DFT results

Compound; Symmetry; Functional; Result
hexagonal BiO4P; P3121; r²SCAN; "high-frequency dielectric constant ε_∞ 3.41; frequency of the softest optical mode at the Brillouin-zone center 68 cm^-1; maximum phonon frequency ω_max at Γ (with NAC) 1136 cm^-1; mean polar phonon frequency 106 cm^-1"
Cd5O20SnTi7; P1; HSE; "theoretical smallest direct gap 2.01 eV; theoretical band gap in the presence of spin-orbit coupling 1.74 eV"